Calculated properties

* VWMo2S8 (space group P-6m2): LDA electronic density of states near the Fermi level (within about 0.4 eV) 0.210 states/eV per atom, largest local spin magnetic moment μ_spin 0.030 Bohr magnetons
* LaFe₄P₁₂ (space group Im3̄): vdW-DF2 (remark: doubtful) electronic density of states near the Fermi level (within about 0.4 eV) 0.294 states/eV per atom
* AlB3As4 (space group Imm2): r2SCAN+rVV10 (remark: doubtful: the average over energy may be far from the value at the Fermi level itself, and can even change the other way) electronic density of states near the Fermi level (within about 0.4 eV) 0.139 states/eV per atom
* NbSeTe (space group P6̄m2), P6̄m2-type order, 30% pairs of dissimilar atoms: r2SCAN+rVV10 (remark: doubtful) electronic density of states near the Fermi level (within about 0.4 eV) 0.789 states/eV per atom